Simulation summary

| compound | space group | system | functional | result |
|---|---|---|---|---|
| InAuTe2 | I-42d, no. 122 | - | r²SCAN+rVV10 | volume 33 Å³ per atom |
| AlCa2AsO6 | Cc, no. 9 | no spin | r2SCAN meta-GGA | volume 10 Å³ per atom |
| RuIn2SrO6 | P-3m1, no. 164 | - | r2SCAN meta-GGA | formation energy -1.7 eV per atom |
| CrB-type MnB | - | (101) surface plane | r2SCAN meta-GGA | work function 4.9 eV |
| La2Mg3Ge3 | C2/m | - | r2SCAN meta-GGA | formation energy -0.7 eV per atom |
| NbZrBaSe5 | P-1, no. 2 | - | r2SCAN meta-GGA | formation energy -1.5 eV per atom |
| MnLa2SrO6 | P-1, no. 2 | - | r²SCAN+U | formation energy -3.2 eV per atom |
| KFeSe2 | C2/c | - | HSE06 hybrid DFT | computed band gap 1.9 eV |